Crystal & Symmetry & System & Functional & Remark & Result & measured \\
\hline
rocksalt ZrN & - & (001) surface, 9.2 Å film & LDA & - & work function 2.6 eV & ZrN (Fm-3m): work function = 3.9 eV \\
In2AlPSb2 & Cm & - & PET-OMAD-S (machine-learned potential) & - & energy of formation -0.1 eV per atom & - \\
ordered Mg$_{0.75}$Cd$_{0.25}$ & - & (0001)-oriented film, about 10 Å thick, with Pb for the outermost Cd & WC & doubtful & density of states within about 0.2 eV of the Fermi level 0.373 states/eV per atom & - \\
Sb$_2$Se$_2$Te & - & 2D form, under +1.5% of biaxial strain in its plane & PBE & doubtful & ionization potential 5.1 eV & - \\